DFT results

Calculations on SiH2(NHtBu)2 adsorbed on amorphous Si3N4 with 4.3 NH2 and 4.3 NH per nm² (adsorbed as the whole molecule, 0.43 per square nanometre) with rev-vdW-DF2//r²SCAN+rVV10 (remark: not checked against measurements; one small patch, and a learned potential made the glass; the surface is metastable, as it has a lower form) yield an E_ad (negative values indicate attraction to the surface) of -0.82 eV.

Calculations on the reaction SiH3CH3(g) → SiH2CH3* + H* (dissociative adsorption; SiH2CH3 goes to the Sn atom and H to the Ge atom) at neighbouring atoms of two dimers in one row (bare Ge and bare Sn) on clean Ge(001)-(2×1) surface (A = 2.56 nm² per surface cell) with HSE06-D3(BJ)//r²SCAN+rVV10 (remark: not checked against measurements) yield a binding energy before reaction (negative if bound) of -0.64 eV and an E(product) − E(separated reactants) of -1.12 eV.

With r2SCAN, we obtain for zb-GaN:Sc with Sc on 12.5% of cation sites (relaxed lattice parameters and positions (zero stress), one Ga₄₂Sc₆N₄₈ SQS, no configurational averaging) a cell length a of 4.546 Å.

With RPBE on r²SCAN geometries, we obtain for Pd_Ta substitutional defect in amorphous TaN (arithmetic mean over sites) (remark: not checked against measurements; a learned potential made the glass; some hops differ from the host atom's; some hops end in hardly any well; only 2 sites gave a value; sites were chosen for an easy hop of the host's atom) a relative activation energy for vacancy hopping vs Ta (barrier difference less binding) of -1.73 eV.

Calculations on Li2IrIn (F-43m) (r2SCAN structure) with LAK yield a ρ₀λ product (constant mean free path approximation) of 11.5 ×10⁻¹⁶ Ω m².

With harmonic transition-state theory on rev-vdW-DF2, we obtain for the reaction BH2OC(CH3)(CHC(CH3)(O))* → acac* + BH2* on Ru(0001) (acac: acetylacetonate) (remark: this method missed its lab check on barriers) a decadic logarithm of the forward rate coefficient in s⁻¹ at 200 °C of 2.7, a decadic logarithm of the forward rate coefficient in s⁻¹ at 300 °C of 4.5, a decadic logarithm of the forward rate coefficient in s⁻¹ at 400 °C of 5.8, a log10(k_rev/s⁻¹) at 300 °C, per site at unit coverages of 7.8 and a log10 of the reaction probability per gas-surface collision at 300 °C of 0.0.

With CCSD(T)//ωB97X-D3(BJ), we obtain for the fragmentation of an isolated HfCl₂(OH) molecule into HfCl₂⁻ and OH upon electron attachment (remark: not checked against measurements) a thermochemical threshold at 0 K of 4.31 eV.

Calculations on the reaction O-[C5H13O2Si]* + Hf(NMe2)4 → O-Hf(NMe2)3* + [C5H13O2Si]NMe2 (Hf(NMe2)4 = tetrakis(dimethylamido)hafnium) at a full inhibitor layer of trimethoxy(propyl)silane (bound by Si(nPr)(OMe)3 + H* → SiC5H13O2* + CH4O; 2.0 per nm²), less one molecule per cell, on amorphous WO₃ with 4.1 OH/nm² (model of the native oxide on W) (1.46 nm² surface unit cell, gas-phase pressure of 10 Pa) with transition-state theory on r²SCAN+rVV10 (remark: not checked against measurements; from a constrained structure, not a true saddle; one patch of a glass that a learned potential made; the separated products may be too high; with estimated vibrations) yield a log10 of the net rate per site in s⁻¹ at 150 °C, ignoring competing reactions of -11.7, a log10 of the net rate per site in s⁻¹ at 250 °C, ignoring competing reactions of -10.5 and a log10 of the net rate per site in s⁻¹ at 350 °C, ignoring competing reactions of -9.7.

With ωB97M-V//ωB97X-D3(BJ), we obtain for the gas-phase dissociative ionization e⁻ + AsOF → AsO + F⁺ + 2 e⁻ (remark: not checked against measurements) a thermochemical threshold at 0 K of 22.27 eV.

Calculations on the third transition state of the Si-Sn bond rupture mechanism in the wet etching of SiGeSn by aqueous HF₂⁻ (cluster model SiH₃-SnH₃) (3 further explicit waters, etchant at 1 mol/L, associative path; at this point: Si-F forms and H transfer) with B3LYP-D4/C-PCM yield a Si–Sn_LG distance (LG: leaving group) of 4.419 Å, an imaginary frequency magnitude of 144 cm^-1, a length of the forming Si–F bond of 2.302 Å and a bond angle between the attacking and departing groups of 90 deg.

Calculations on La/Nb co-substituted Pca2₁ ZrO₂ (La on 6.25% of cation sites, Nb on 6.25% of cation sites) (relaxed lattice parameters and positions (zero stress), one Zr₂₈La₂Nb₂O₆₄ SQS, no configurational averaging) with r2SCAN (remark: not checked against measurements) yield a mean electronic dielectric constant of 5.09.

With r2SCAN, we obtain for wurtzite Al₀.₈₃Sc₀.₁₇N doped with 2.08% Y on the cation sites (relaxed lattice parameters and positions (zero stress), one Al₃₉Sc₈YN₄₈ SQS, no configurational averaging) (remark: not checked against measurements) a cell length a of 3.196 Å and a c-axis lattice constant of 5.032 Å.

Calculations on an F atom (in ClF2; bonded to Cl) of reacted ClF3 (split into ClF2 (on In and O) and F (on Zn)) on InGaZnO₄ (amorphous, bare surface) (areal coverage of 0.86 per square nanometer) with PBEsol ΔSCF on r²SCAN+rVV10 geometries (remark: not checked against measurements; one small patch, and a learned potential made the glass; other products may be lower; less sure, as electrons probably drifted into a level that the hole pulls down) yield a F 1s core-level shift vs. the mean of the non-equivalent Cl-bonded F sites in gaseous ClF₃ of -1.19 eV.

Calculations on a 3-atom Ti cluster on α-cristobalite SiO2(101) with 4.9 single silanols per nm² (lowest form found, unreacted with the surface) with rev-vdW-DF2 (remark: the same calculation in r2SCAN+rVV10 missed its lab check; rests on an intact structure that is metastable against reacting with the surface; the flat form isn't level) yield a cluster binding energy per atom vs. separated adatoms on the surface (positive = bound) of 1.62 eV, an energy per atom above the bulk-metal reference of 2.54 eV and a cohesive energy per atom of the adsorbed cluster, including its bonding to the surface, vs. free atoms (positive = bound) of 2.85 eV.

With PBEsol on r²SCAN+rVV10 geometries, we obtain for Al in place of Hf paired with a vacancy of O at the 180° domain wall on (010) in polar orthorhombic (Pca21) HfO2 (with the tetragonal pattern kept and the polar layers in register, charge +1, defect at (0, 0, 0) and (-0.25, -0.25, -0.25) of the non-polar parent's cell, 3-fold O site, one defect per 53 Å² of wall, wall moving with oxygen staying in its cation tetrahedron) (remark: not checked against measurements) an energy barrier for moving the defect-free domain wall over the same wall area of 0.234 eV.

With DD-r²SCAN, we obtain for an O atom occupying a C lattice site neighboring a Si vacancy in 4H-silicon carbide (P6₃mc) (on a hexagonal C lattice site and a quasi-cubic Si lattice site, total spin moment 1 μB in the -1 charge state and 0 μB in the -2 charge state) a trap level E_t − E_v (1-/2-) of 2.51 eV and a trap depth E_c − E_t (1-/2-) of 0.99 eV.